{"formula": "Mo5Sc", "sg": "Cmmm", "case": "(100) face, 11.1 Å slab", "xc": "DFT (LDA)", "remark": "doubtful: it includes the strain energy of another functional's geometry", "E_surf [J/m2]": 2.87}
{"formula": "AlGdO3 perovskite", "case": "(100) face, 5.3 Å slab", "xc": "DFT (PBEsol)", "E_surf [J/m2]": 1.46}
{"formula": "Au3CaY2", "sg": "P4/mmm", "case": "(110) face, 10.1 Å slab", "xc": "DFT (r2SCAN)", "E_surf [J/m2]": 0.93}
{"formula": "C2Hf2N3Nb3", "sg": "C2/m", "case": "(100) face, 4.6 Å slab", "xc": "DFT (PBEsol)", "E_surf [J/m2]": 3.97}
{"formula": "Y8FeGa2", "sg": "C2/m", "case": "(110) surface, 9.5 Å film", "xc": "DFT (r2SCAN)", "E_surf [J/m2]": 1.02}
{"formula": "Na2PdH6", "sg": "Fm-3m", "case": "(111) surface, 12.5 Å film", "xc": "DFT (r2SCAN)", "E_surf [J/m2]": 0.21}
{"formula": "TiW4", "sg": "I4/m", "case": "(110) face, 10.0 Å slab", "xc": "r2SCAN+SOC", "E_surf [J/m2]": 4.02}
{"formula": "Ti2GaC", "sg": "R3m", "case": "(11-20) surface, 9.1 Å film", "xc": "DFT (r2SCAN)", "E_surf [J/m2]": 2.41}
{"formula": "AgInTe3Zn", "sg": "Cm", "case": "(010) face, 4.5 Å slab", "xc": "PET-OMat-S (machine-learned potential)", "E_surf [J/m2]": 0.18}
{"formula": "Al2CuNi", "sg": "Fm-3m", "case": "(110) face, 6.2 Å slab", "xc": "DFT (r2SCAN)", "E_surf [J/m2]": 1.45}
{"formula": "BiGaHf2Pt2", "sg": "I-42d", "case": "(110) face, 4.5 Å slab", "xc": "r2SCAN+D3(BJ)-ATM", "E_surf [J/m2]": 1.78}
{"formula": "Cu2SnTe3", "sg": "Imm2", "case": "(010) surface, 19.3 Å film", "xc": "PET-OMat-S (machine-learned potential)", "E_surf [J/m2]": 0.26}
{"formula": "N2TiZr2", "sg": "C2/m", "case": "(100) face, 9.2 Å slab", "xc": "optB88-vdW", "remark": "doubtful: it includes the strain energy of another functional's geometry", "E_surf [J/m2]": 2.78}
{"formula": "zircon-type CrO4Y", "case": "(110) face, 10.0 Å slab", "xc": "DFT (PBEsol)", "E_surf [J/m2]": 0.75}
{"formula": "CaMgP", "sg": "I4/mmm", "case": "(100) face, 4.1 Å slab", "xc": "r2SCAN+D4", "E_surf [J/m2]": 0.85}
{"formula": "Al5Co4Pt", "sg": "P4/mmm", "case": "(110) face, 7.9 Å slab", "xc": "DFT (r2SCAN)", "remark": "doubtful", "E_surf [J/m2]": 2.05}
{"formula": "C2HfN3Ti4", "sg": "C2/m", "case": "(001) face, 4.8 Å slab", "xc": "r2SCAN+SOC", "remark": "doubtful: it includes the strain energy of another functional's geometry", "E_surf [J/m2]": 2.70}
{"formula": "In3Pt2Sr", "sg": "Cmcm", "case": "(110) face, 13.5 Å slab", "xc": "r2SCAN+SOC", "remark": "doubtful: it includes the strain energy of another functional's geometry", "E_surf [J/m2]": 0.89}
{"formula": "RuSb", "sg": "Pnma", "case": "(010) surface, 9.5 Å film", "xc": "OFR2", "remark": "doubtful: it includes the strain energy of another functional's geometry", "E_surf [J/m2]": 1.66}
{"formula": "SrIr2In2", "sg": "P4/nmm", "case": "(100) surface, 6.7 Å film", "xc": "hybrid DFT (HSE06)", "remark": "doubtful: it includes the strain energy of another functional's geometry", "E_surf [J/m2]": 1.10}
{"formula": "Ti6Ga2C", "sg": "Fm-3m", "case": "(111) surface, 9.4 Å film", "xc": "PET-OMat-S (machine-learned potential)", "E_surf [J/m2]": 1.67}
{"formula": "CoInNiSb", "sg": "P21", "case": "(100) face, 4.9 Å slab", "xc": "hybrid DFT (HSE06)", "remark": "doubtful: it includes the strain energy of another functional's geometry", "E_surf [J/m2]": 0.08}
{"formula": "Co6HfZn5", "sg": "Cmmm", "case": "(010) face, 6.1 Å slab", "xc": "PBEsol+SOC", "E_surf [J/m2]": 2.08}
{"formula": "InRuSc", "sg": "I4mm", "case": "(110) face, 7.1 Å slab", "xc": "r2SCAN+D3(BJ)", "E_surf [J/m2]": 1.85}
{"formula": "BiScZr", "sg": "P4/nmm", "case": "(001) face, 7.9 Å slab", "xc": "r2SCAN+SOC", "E_surf [J/m2]": 0.69}
{"formula": "Nb5Ru6Ta", "sg": "Immm", "case": "(010) face, 10.3 Å slab", "xc": "DFT (r2SCAN)", "E_surf [J/m2]": 2.77}
{"formula": "IrLaZn", "sg": "Pnma", "case": "(100) face, 10.6 Å slab", "xc": "PET-OMAD-S (machine-learned potential)", "E_surf [J/m2]": 1.45}
{"formula": "wurtzite-derived BeN2Si", "case": "(100) face, 5.0 Å slab", "xc": "WC", "remark": "doubtful: it includes the strain energy of another functional's geometry", "E_surf [J/m2]": 2.53}
{"formula": "Cr4VW3", "sg": "P4/mmm", "case": "(110) face, 10.5 Å slab", "xc": "r2SCAN+rVV10", "E_surf [J/m2]": 3.82}
{"formula": "Pt2Sn3", "sg": "R-3c", "case": "(10-11) face, 11.1 Å slab", "xc": "PET-OMat-S (machine-learned potential)", "E_surf [J/m2]": 0.79}
{"formula": "MoRu2", "sg": "P63/mmc", "case": "(0001) face, 6.5 Å slab", "xc": "DFT (LDA)", "E_surf [J/m2]": 2.75}
{"formula": "As2LaLi3", "sg": "P-3m1", "case": "(10-10) face, 11.2 Å slab", "xc": "PET-OMat-S (machine-learned potential)", "E_surf [J/m2]": 1.00}